Simulation summary

Q: What does LDA give for HfPtS3Te (space group No. 156) (+4.5% uniaxial strain parallel to [0001])?
A: The strong-absorption onset (α = 10 μm⁻¹) is 1.185 eV, the optical reflectivity at a wavelength of 589 nm is 38.93 %, the refractive index n (λ = 589 nm) is 3.668, the k at 589 nm is 1.495, the refractive index n (λ = 193 nm) is 1.969 and the k at 193 nm is 2.022.

Task: estimate the HSE06 result for BaTiAs2O8 (space group P-3).
Answer: strong-absorption onset (α = 10 μm⁻¹) 4.928 eV, optical reflectivity at a wavelength of 589 nm 10.37 %, refractive index n (λ = 589 nm) 1.950, k at 589 nm 0.000, refractive index n (λ = 193 nm) 2.030 and k at 193 nm 0.453

Q: What does mBJ give for akimotoite (MgSiO3) (space group No. 148)?
A: The strong-absorption onset (α = 10 μm⁻¹) is 8.984 eV, the optical reflectivity at a wavelength of 589 nm is 5.545 %, the refractive index n (λ = 589 nm) is 1.616, the k at 589 nm is 0.000, the refractive index n (λ = 193 nm) is 1.724 and the k at 193 nm is 0.000.
As measured, MgSiO3 (amorphous) has a refractive index of 1.5802 (at 589 nm, glass).

Task: estimate the PBEsol result for AlBiSe (space group No. 62) (fixed AlBiTe cell) (remark: doubtful: it relaxed to a cell whose proportions differ from the given one's by over 8%).
Answer: strong-absorption onset (α = 10 μm⁻¹) 1.358 eV, optical reflectivity at a wavelength of 589 nm 39.88 %, refractive index n (λ = 589 nm) 4.154, k at 589 nm 1.036, refractive index n (λ = 193 nm) 1.234 and k at 193 nm 1.977

Q: What does PBEsol give for Na2Se5 (space group No. 12) ([001], [010] shear strain component = +2.25%)?
A: The strong-absorption onset (α = 10 μm⁻¹) is 0.846 eV, the optical reflectivity at a wavelength of 589 nm is 48.66 %, the refractive index n (λ = 589 nm) is 3.862, the k at 589 nm is 2.540, the refractive index n (λ = 193 nm) is 1.509 and the k at 193 nm is 1.426.

Task: estimate the HLE17 result for Al5P2As3 (space group I-4m2) (at 4 GPa).
Answer: strong-absorption onset (α = 10 μm⁻¹) 3.819 eV, optical reflectivity at a wavelength of 589 nm 23.08 %, refractive index n (λ = 589 nm) 2.850, k at 589 nm 0.000, refractive index n (λ = 193 nm) 1.996 and k at 193 nm 2.838

Q: What does PBEsol give for perovskite BiInO3 (space group No. 33) (+1.5% (100) biaxial strain)?
A: The strong-absorption onset (α = 10 μm⁻¹) is 3.032 eV, the optical reflectivity at a wavelength of 589 nm is 21.85 %, the refractive index n (λ = 589 nm) is 2.756, the k at 589 nm is 0.000, the refractive index n (λ = 193 nm) is 1.926 and the k at 193 nm is 1.578.

Task: estimate the GW (G₀W₀@r2SCAN) result for LaScAl2O6 (space group P-3m1) (+0.5% uniaxial strain along [11-20]).
Answer: strong-absorption onset (α = 10 μm⁻¹) 5.879 eV, optical reflectivity at a wavelength of 589 nm 9.631 %, refractive index n (λ = 589 nm) 1.900, k at 589 nm 0.000, refractive index n (λ = 193 nm) 2.490 and k at 193 nm 0.206

Q: What does PBEsol give for MgCdTe2 (space group No. 38) (+3% uniaxial deformation along [010], cell otherwise fixed)?
A: The strong-absorption onset (α = 10 μm⁻¹) is 2.403 eV, the optical reflectivity at a wavelength of 589 nm is 27.33 %, the refractive index n (λ = 589 nm) is 3.175, the k at 589 nm is 0.217, the refractive index n (λ = 193 nm) is 1.122 and the k at 193 nm is 2.381.

Q: What does r2SCAN give for FeSbO4 (space group I41md) (remark: doubtful: a missing or small moment may come from starting with too little spin, or none)?
A: The strong-absorption onset (α = 10 μm⁻¹) is 1.088 eV, the optical reflectivity at a wavelength of 589 nm is 11.31 %, the refractive index n (λ = 589 nm) is 1.790, the k at 589 nm is 0.538, the refractive index n (λ = 193 nm) is 1.653 and the k at 193 nm is 0.949.

Q: What does r2SCAN+D3(BJ) give for SbTeBr (space group P3m1)?
A: The strong-absorption onset (α = 10 μm⁻¹) is 1.787 eV, the optical reflectivity at a wavelength of 589 nm is 41.34 %, the refractive index n (λ = 589 nm) is 4.415, the k at 589 nm is 0.887, the refractive index n (λ = 193 nm) is 0.751 and the k at 193 nm is 1.614.

Q: What does HSE06 give for MgCd2HgS4 (space group No. 121)?
A: The strong-absorption onset (α = 10 μm⁻¹) is 3.685 eV, the optical reflectivity at a wavelength of 589 nm is 17.22 %, the refractive index n (λ = 589 nm) is 2.418, the k at 589 nm is 0.004, the refractive index n (λ = 193 nm) is 2.493 and the k at 193 nm is 1.104.

Q: What does rSCAN give for K2HfHF5 (space group No. 38) (at 16 GPa)?
A: The strong-absorption onset (α = 10 μm⁻¹) is 6.288 eV, the optical reflectivity at a wavelength of 589 nm is 6.207 %, the refractive index n (λ = 589 nm) is 1.664, the k at 589 nm is 0.000, the refractive index n (λ = 193 nm) is 2.195 and the k at 193 nm is 0.332.

Task: estimate the rev-vdW-DF2 result for GaAlS3 (space group No. 36).
Answer: strong-absorption onset (α = 10 μm⁻¹) 3.421 eV, optical reflectivity at a wavelength of 589 nm 23.32 %, refractive index n (λ = 589 nm) 2.868, k at 589 nm 0.000, refractive index n (λ = 193 nm) 2.675 and k at 193 nm 2.116

Task: estimate the PBEsol result for Sc2In2As3F3 (space group No. 5).
Answer: strong-absorption onset (α = 10 μm⁻¹) 1.261 eV, optical reflectivity at a wavelength of 589 nm 41.44 %, refractive index n (λ = 589 nm) 3.679, k at 589 nm 1.798, refractive index n (λ = 193 nm) 1.258 and k at 193 nm 1.588

Q: What does HSE06 give for SrTiO3 (space group Imma)?
A: The strong-absorption onset (α = 10 μm⁻¹) is 4.008 eV, the optical reflectivity at a wavelength of 589 nm is 15.65 %, the refractive index n (λ = 589 nm) is 2.309, the k at 589 nm is 0.000, the refractive index n (λ = 193 nm) is 1.951 and the k at 193 nm is 1.447.
As measured, SrTiO3 (cubic, Pm-3m) has a refractive index of 2.41 (298 K).